First-principles data

Crystal & Space group & System & Method & Remark & Result \\
\hline
AlN(10$\bar{1}$0) (clean surface) & - & surface Al atom (bonded to 3 N, and to As of the adsorbate; level with the adsorbate-free surface's top heavy atom; one of 2 alike) beside reacted AsH3 (split into AsH2 (on Al) and H (on N)), adsorbed at an areal density of 1.08/nm² & r²SCAN ΔSCF on r²SCAN+rVV10 geometries & its lab check passed, but had no case like this; its calibration, in a metal, may not carry over; other products may be lower & binding energy E$_b$ of the aluminum 2p3/2 level with respect to the vacuum level of the surface without adsorbates (calibrated to one measured line) 77.75 eV \\
theta-Al$_2$O$_3$ & C2/m & Si-on-Al substitution, on Al bonded to 4 O at 1.77 Å on average, magnetization 0 μB per cell at charge +1 and 1 μB per cell at charge 0 & DFT-r2SCAN & one charge is never the lowest (negative U); from an extrapolated curve; such barriers missed their lab check, and real ones can be far lower & E$_b$,n (classical, CC diagram, q = +1 before capture) 0.54 eV; electron capture barrier from Marcus theory (initial charge state +1) 0.54 eV; non-radiative hole-capture barrier by Marcus theory, starting from charge state 0 0.72 eV \\
gaseous Zn(allyl)Cl & - & name: (allyl)chlorozinc & binary-encounter-Bethe (BEB) theory on G0W0 levels//ωB97X-D3(BJ) & not checked against measurements & 10 eV total electron ionisation (EI) cross-section 0.124 Å²; 12 eV total electron ionisation (EI) cross-section 0.581 Å²; 15 eV total electron ionisation (EI) cross-section 2.26 Å²; 20 eV total electron ionisation (EI) cross-section 5.33 Å²; 30 eV total electron ionisation (EI) cross-section 9.76 Å²; 50 eV total electron ionisation (EI) cross-section 13.4 Å² \\
beta-Si$_3$N$_4$ & - & P-on-Si substitution complexed with a Ge-on-Si substitution, total magnetic moment 1 μB for q = -2 and 0 μB for q = -3 & HISS & it has rearranged away from the named sites; one charge is never the lowest (negative U); the pair isn't bound at some charges; such values missed their lab check & vertical optical transition energy for electron ionization at q = -3 2.82 eV; E$_{em}$ for hole capture at q = -3 (vertical, if radiative) 3.80 eV; E$_{abs}$ for hole photoemission to the valence band from q = -2 (vertical) 6.59 eV \\
amorphous 2:3:1 indium-gallium-zinc oxide & - & O atom (bonded to 3 In and 1 Ga; to 2 In and 1 Ga without the defect; 3.34 Å from the defect) at interstitial H (charge -1; as a hydroxyl; nearest metals Ga at 2.3 Å, In at 2.8 Å, In at 2.8 Å, In at 2.9 Å and Ga at 2.9 Å) & DFT-r2SCAN & such values missed their lab check; a learned potential made the glass; metals trap two of the electrons, and in HSE06 such forms are almost never as stable as charge +1; includes a lasting rearrangement of the glass & ¹⁷O quadrupole coupling constant (C_Q) 2.14 MHz; EFG asymmetry parameter η 0.66 \\
TiAl3 & I4/mmm & Cd on Al's site, the lowest of the inequivalent sites & optB86b-vdW on r²SCAN geometries & not checked against measurements & defect formation energy of dissolved Cd, chemical potentials fixed by bulk Cd and bulk Al 1.07 eV \\
Si & - & substitutional Te complexed with substitutional Se, charge +1, spin 1/2, about C3v symmetry, nucleus: Si with 4 Si at 2.34 to 2.36 Å, 5.79 Å from the atom with the most spin, mean of 3 alike & DFT-HSE06 & probably depends on the cell's size; sensitive to the k-mesh; the isotropic part lacks core polarization & ²⁹Si A-tensor principal component of least magnitude -15.0 MHz; middle principal silicon-29 HFC value by magnitude -15.1 MHz; ²⁹Si A-tensor eigenvalue of greatest magnitude -16.2 MHz \\
(101)-oriented alpha-cristobalite SiO$_2$ with 4.9 Q3 Si-OH surface sites per nm² & - & band of the symmetric C-H stretch of CH3 bonded to C (6 modes per cell) at the reacting site after the step O-H* + Hf(NEt2)4 → O-Hf(NEt2)3* + HNEt2, simulation cell of 1.6 nm² & r²SCAN+rVV10 & not checked against measurements; the product may have lower forms & infrared intensity I$_⊥$ (per cell, field perpendicular to the surface plane) 40 km/mol \\
pre-abstraction complex for RuH$_2$(PF$_3$)$_4$ + CH$_3$ → RuH(PF$_3$)$_4$ + CH$_4$ (gas phase) & - & multiplicity: doublet & PBE0-D3(BJ)//ωB97X-D3(BJ) & not checked against measurements & enthalpy change from the free reactants at 298 K -4.3 kJ mol⁻¹ \\
amorphous In-Zn oxide (In:Zn = 1:1) & - & O atom (bonded to 1 In and 3 Zn; 3.84 Å from the defect) at an O vacancy (charge +2; the missing O was bonded to 1 In and 3 Zn; nearest metals In at 1.9 Å, Zn at 2.2 Å, Zn at 2.6 Å, Zn at 3.0 Å and Zn at 3.3 Å) & DFT-r2SCAN & not checked against measurements; a learned potential made the glass; includes a lasting rearrangement of the glass; without the cell's charged background, about 0.2 eV higher per unit of positive charge; with the core hole its sign may differ & initial-state contribution to the O 1s binding energy shift from the average over O atoms in the defect-free film -0.32 eV; initial-state O 1s core-level binding energy shift relative to the same atom in the defect-free structure -0.02 eV \\
CH$_3$CH$_2$OH* → CH$_3$CH$_2$O* + H* on Mo(110) precovered with 1.8 CH$_2$CHCHCH$_2$/nm² & - & A = 1.12 nm² & harmonic transition-state theory on RPBE//rev-vdW-DF2 & the layer has a lower arrangement that the search missed; any barrier to entering the layer is left out & log10(reaction probability per collision from the gas) at 300 °C, site blocking by the layer ignored -6.0 \\
the gas-phase protolysis MoO2Cl2 + CH3C(O)OH → MoO2(CH3C(O)O)Cl + HCl & - & - & transition-state theory with Eckart tunneling on PBE0-D3(BJ)//ωB97X-D3(BJ) & the same calculation in ωB97M-V missed its lab check on rates & log10(k$_∞$/cm³ molecule⁻¹ s⁻¹) at 100 °C -17.9; log10(k$_∞$/cm³ molecule⁻¹ s⁻¹) at 200 °C -17.3; log10(k$_∞$/cm³ molecule⁻¹ s⁻¹) at 300 °C -16.8; log10(k$_∞$/cm³ molecule⁻¹ s⁻¹) at 400 °C -16.5 \\
Dy2O3 & Ia-3 & interstitial Pt, in the growth that favours it most, with chemical potentials relative to the elements of 0 eV for Pt & r²SCAN with HSE06 band edges & a lower state may be missing; the guest's 4f shell is frozen; not checked against measurements & energy of formation for net charge -4 with the electron chemical potential at the VBM 22.79 eV; defect formation enthalpy with the Fermi energy at midgap 3.78 eV \\
freestanding (100)-oriented rutile SnO$_2$ (P42/mnm) film 6 cation layers thick & - & cell: 2×1, cell area: 30 Å², HF uptake: 3 per face per cell & one-shot HSE06 on r²SCAN+rVV10 orbitals and geometries & this method missed its lab check; some molecules are loosely bound and turn easily; sensitive to the arrangement of H; the k-mesh can miss a band edge & IE from the bulk valence band edge (two-face mean) 9.65 eV \\
dissociation of adsorbed CH$_3$NC(CH$_3$)NCH$_2$ into adsorbed CH$_3$CNCH$_3$ and CH$_2$N on the Al-terminated Ni$_2$Al$_3$(10$\bar{1}$1) surface & - & - & RPBE//rev-vdW-DF2 & a much lower path may exist & activation barrier relative to the adsorbed reactant 1.62 eV; E$_{TS}$ − E(gas-phase reactant) -1.31 eV \\
ordered Hf$_{0.5}$Zr$_{0.5}$O$_2$ & Pc & Si-on-Hf substitution complexed with a N-on-O substitution, polar orthorhombic phase, Hf and Zr in alternate (001) planes, charge +2, spin 1/2, on the O site with 2 Hf and 2 Zr at a mean 2.19 Å, about C1 symmetry, nucleus: O with 1 Hf at 2.07 Å and 2 Zr at 2.11 to 2.18 Å, 2.51 Å from the atom with the most spin & r²SCAN on HSE06 geometries & in a test radical the isotropic part was over 25% off the all-electron value & ¹⁷O isotropic hyperfine coupling constant -29.2 MHz; anisotropic ¹⁷O hyperfine coupling constant b (A∥ = a + 2b) -10.9 MHz \\
elementary step CH$_3$OH* → CH$_3$O* + H* over Ru(10$\bar{1}$5) in the presence of 1.8 adsorbed PhEt molecules per nm² & - & 1.69 nm² cell, PhEt: ethylbenzene & optB88-vdW//rev-vdW-DF2 & the same calculation in rev-vdW-DF2 missed its lab check on clean surfaces' barriers & activation barrier relative to the adsorbed reactant 0.39 eV; transition-state energy relative to the separately adsorbed products 1.47 eV \\
CoAl & Pm$\bar{3}$m & under [100] uniaxial compressive stress & DFT-r2SCAN & not checked against measurements; run without spin, though a magnetic state lies lower at the highest stress; approximate; only a few wavevectors were tested & elastic-instability-limited theoretical strength (true stress) 29.0 GPa; critical engineering compressive strain ε$_c$ for the first lattice instability 7.4 % \\
Cl:Si$_{0.5}$Ge$_{0.5}$(100)-(2×1) with both atoms of every dimer singly Cl-terminated & - & surface Si atom (bonded to Si and 2 Ge, and to O of the adsorbate; 4.6 Å below the adsorbate-free surface's top heavy atom) beside reacted O3 (split into 2 × O (on Si) and O (on Ge and Si)), adsorbed at an areal density of 0.82/nm² & HSE06 ΔSCF on r²SCAN+rVV10 geometries & one random arrangement of the alloy; other products may be lower & binding energy E$_b$ of the silicon 2p3/2 level with respect to the vacuum level of the surface without adsorbates (calibrated to one measured line) 106.30 eV; Si 2p3/2 binding energy shift relative to the substrate peak 0.87 eV \\
monoclinic Ga$_2$O$_3$ & - & Zn-on-Ga substitution complexed with a Fe-on-Ga substitution, charge +2, spin 3, on the Ga site with 4 O at a mean 1.84 Å and the Ga site with 6 O at a mean 2.00 Å, about C1 symmetry, nucleus: O with 2 Ga at 1.90 to 2.03 Å and 1 Zn at 1.98 Å, 3.63 Å from the atom with the most spin & PBEsol on HSE06 geometries & the ground state is unsure; not a gapped ground state in this method & ¹⁷O isotropic hyperfine coupling constant -7.30 MHz; anisotropic ¹⁷O hyperfine coupling constant b (A∥ = a + 2b) -13.2 MHz; ¹⁷O quadrupolar coupling constant C$_Q$ -4.73 MHz; net unpaired spin inside the atomic Voronoi polyhedron 0.516 electrons \\
amorphous In-Ga-Zn oxide (In:Ga:Zn = 2:1:1) & - & O atom (bonded to 1 In, 1 Ga and 2 Zn; 2.83 Å from the defect) at an O vacancy holding one H (charge +1; as H on metal; the missing O was bonded to 3 In and 1 Zn; nearest metals In at 2.0 Å, Zn at 2.0 Å, In at 2.3 Å, In at 2.4 Å and Ga at 3.2 Å) & LAK on r²SCAN geometries & such values missed their lab check; a learned potential made the glass & ¹⁷O quadrupole coupling constant (C_Q) 3.91 MHz \\
gaseous LaCl2(NiPr2) & - & name: dichloro(diisopropylamido)lanthanum & ωB97M-V//ωB97X-D3(BJ) & - & La 5d weight in the excess-electron MO of the relaxed anion 47 %; La 6s weight in the excess-electron MO of the relaxed anion 39 %; proportion of the additional electron's orbital in the relaxed negative ion not described by the free atoms' occupied shells 12 %; root-mean-square radius of the excess electron's orbital at the optimized anion geometry 2.5 Å \\
GaSb (F-43m) with 6.25% of the Sb atoms replaced by C (1.1×10²¹ cm⁻³) & - & periodic doping with neutral atoms, cell held at the pristine r2SCAN+rVV10 size and shape & DFT-r2SCAN & not checked against measurements & spin-orbit correction to the Fermi level's depth below the valence band maximum of the undoped host with rigid bands at the same hole density 0.197 eV \\
interstitial Cl in amorphous In-Ga-Zn-O with an In:Ga:Zn atomic ratio of 10:1:1 & - & average over sites & DD-PBE0 & a learned potential made the glass; not checked against measurements; a lower hop is often missed; one hop doesn't show how mobile it is & smallest single-hop migration energy barrier for Cl at charge -1 1.89 eV \\
amorphous In-Ga-O with In:Ga = 1:5 & - & O atom (bonded to 2 In and 1 Ga at 1.98 to 2.12 Å), melt-quench model no. 7, without defects & r²SCAN with semicore states & such values missed their lab check; a learned potential made the glass & ¹⁷O quadrupole coupling constant (C_Q) 4.23 MHz \\
the product complex of the gas-phase ligand exchange Nb((CH3)3CN)(N(CH3)2)3 + BCl3 → Nb((CH3)3CN)(N(CH3)2)2Cl + BCl2N(CH3)2 & - & singlet & PW6B95-D3(BJ)//ωB97X-D3(BJ) & not checked against measurements & enthalpy change from the free reactants at 298 K -272.8 kJ mol⁻¹ \\
gaseous Cu(acac)(NMe3) & - & name: (acetylacetonato)(trimethylamine)copper & G0W0@ωB97X-D3(BJ)//ωB97X-D3(BJ) & not checked against measurements & binding energy of occupied level 1, counted from the highest, with levels of like energy grouped 6.8 eV; binding energy of occupied level 2, counted from the highest, with levels of like energy grouped 7.7 eV; binding energy of occupied level 3, counted from the highest, with levels of like energy grouped 8.1 eV; binding energy of occupied level 4, counted from the highest, with levels of like energy grouped 8.3 eV; binding energy of occupied level 5, counted from the highest, with levels of like energy grouped 8.5 eV; binding energy of occupied level 6, counted from the highest, with levels of like energy grouped 9.6 eV \\
amorphous In-Ga-O with In:Ga = 1:1 & - & Ga atom (bonded to 4 O; to 5 O without the defect; 2.28 Å from the defect) at an O vacancy holding two H (charge +2; as one H on metal and a hydroxyl; the missing O was bonded to 2 In and 2 Ga; nearest metals Ga at 2.0 Å, In at 2.3 Å, Ga at 2.3 Å, In at 3.0 Å and In at 3.3 Å) & DFT-r2SCAN & not checked against measurements; a learned potential made the glass; without the cell's charged background, about 0.2 eV higher per unit of positive charge; with the core hole its sign may differ & initial-state contribution to the Ga 1s binding energy shift from the average over Ga atoms in the defect-free film 0.36 eV; initial-state Ga 1s core-level binding energy shift relative to the same atom in the defect-free structure 0.27 eV \\
substitutional Pd impurity at a lattice site 4.7 Å beneath the (111) surface of Al & - & - & r²SCAN+rVV10 on rescaled rev-vdW-DF2 geometries & the same calculation in rev-vdW-DF2 missed its lab check on pure metals & reaction energy ΔE for host + Pd(s) → Pd-substituted host + Al(s) -1.44 eV \\
amorphous In-Zn-O with In:Zn = 2:1 & - & H on metal at an O vacancy holding one H (charge -1; with two electrons trapped on metals) & DFT-r2SCAN & such values missed their lab check, which had only other elements; a learned potential made the glass; most sites may ionize in a larger cell; some sites aren't minima in HSE06; some sites include a lasting rearrangement of the glass; most sites are probably less stable than at charge +1 & ²H nuclear quadrupole coupling constant C_Q (mean absolute value, 22 sites) 0.048 MHz; smallest absolute ²H quadrupole coupling constant C_Q among 22 sites 0.026 MHz; highest absolute value of C_Q(²H) across 22 sites 0.077 MHz; variability (1 SD) in the magnitude of the ²H QCC (C_Q) across 22 sites 0.013 MHz; mean abs(C_Q) of ²H over 11 sites coordinated by 2 In 0.051 MHz; site-averaged ²H quadrupolar coupling magnitude abs(C_Q) over 5 sites bonded to 1 In and 1 Zn 0.043 MHz \\
second intermediate in the aqueous cleavage of the Si-O bond of Si(OSiH3)3-OH (a cluster model of SiO2) by HO2⁻ (keeping its O-O bond) & - & 3 further explicit waters, etchant at 1 mol/L, associative path; at this point: adduct & B3LYP-D4/C-PCM & - & Si(central)–O(leaving) bond length 1.921 Å \\
Al(C$_2$H$_5$)$_3$* → Al(C$_2$H$_5$)$_2$* + C$_2$H$_5$* on Cl-precovered (6.8 nm⁻²) Al/Ir-terminated IrAl(110) & - & A = 1.02 nm² & harmonic transition-state theory on rev-vdW-DF2 & this method missed its lab check on clean surfaces' barriers; any barrier to entering the layer is left out; the saddle is mainly another motion than the bond's breaking; may be too fast, as any rise to the separated fragments isn't counted & log10(reaction probability per collision from the gas) at 300 °C, site blocking by the layer ignored -0.1 \\